Crystal	Space group	Case	Theory	Remark	Result	measured
CaLaZnSbO6	No. 8	-	SevenNet-0+D3(BJ) (machine-learned potential)	without LO-TO splitting	highest optical phonon frequency at Γ 683 cm⁻¹	-
Sr2CdO2Br2	No. 12	-	HSE06 hybrid DFT	-	CBM effective mass 0.37 m_0	-
InGa3AsSb3	No. 8	P = 6 GPa	r2SCAN+SOC	-	theoretical bandgap energy 0.00 eV	-
wurtzite carborundum	-	+1.6% uniaxial deformation along [1-100], cell otherwise fixed	B1WC	-	theoretical bandgap energy 3.20 eV	unstrained SiC (2H, P63mc): band gap 3.2 eV
ordered In0.5Al0.5S	No. 15	-	PET-MAD-S 1.6 (machine-learned potential)	-	softest optical mode frequency at q = 0 (negative if unstable) 24.86 cm⁻¹	-
potassium tellurate(VI)	No. 139	-	HSE06 hybrid DFT	-	formation energy per atom -1.43 eV per atom	-
Ga2B3P5	No. 44	-	MS2	-	theoretical minimum direct band gap 0.570 eV	-
Cs3AuI2	No. 139	-	DFT (PBEsol)	-	K0 10 GPa	-
Cd3ZnSe2Te2	No. 156	-	GLLB-SC	-	theoretical minimum direct band gap 0.819 eV	-
MgY2GeO6	No. 148	-	AM05	doubtful	harmonic mean of the directional hole effective masses 1.126 m_0	-
FeWB4	No. 71	-	PET-OMat-S (machine-learned potential)	-	Voigt–Reuss–Hill shear modulus 147.2 GPa; Hill-averaged Young's modulus 375.4 GPa; Poisson's ratio (Hill) 0.275; longitudinal acoustic velocity (polycrystalline average) 7.082 km/s; vt (polycrystal) 3.943 km/s; Debye characteristic temperature from elastic data 646.4 K	-
W2IrRu	No. 65	-	r2SCAN meta-GGA	-	λe-ph 0.616; electron MFP at room temperature 5.946 nm	-